Calculations on amorphous La0.64Si0.2Hf0.16O1.004N0.451 with r²SCAN with HSE06's shift (remark: a learned potential made the glass) yield a theoretical Tauc gap of 3.72 eV and a refractive index at 633 nm of 2.161.
With r²SCAN with HSE06's shift, we obtain for amorphous 61SnO2-25ZnO-14GeO2 (mol%) (remark: a learned potential made the glass) a refractive index at 633 nm of 2.045.
With DFT (r2SCAN), we obtain for amorphous 19.7B2O3-38.2SiO2-34.4ZnO-7.6Al2O3 (mol%) (remark: a learned potential made the glass) a static dielectric constant of 6.19.
Calculations on amorphous Si0.8Al0.2O0.585N0.877 with r²SCAN+rVV10 (remark: a learned potential made the glass) yield a density of 2.895 g/cm³, a Young's modulus of 186 GPa, a mean coordination of the cations of 4.04, a mean bond length of 1.733 Å and a formation energy of -1.78 eV/atom.